Simulation summary

We ran DFT-HSE06 on SiAs4Te7 [P-3m1] and found that its calculated minimum direct band gap is 0.38 eV.